First-principles data

According to r2SCAN meta-GGA, Ca2P (R-3m) has an average volume per atom of 33.9 Å³/atom. At the r2SCAN meta-GGA level, Sr2Ta2O7 (111) (Fd-3m) shows a γ_surf of 1.43 J m-2.